1. rhombohedral GeTe, Si-on-Ge substitution: DD-RSH-CAM (remark: this method missed its lab check) only stable charge state 0.00 e
2. zinc blende Ge₀.₅Si₀.₅, Sn-on-Ge substitution: HSE06 only stable charge state 0.00 e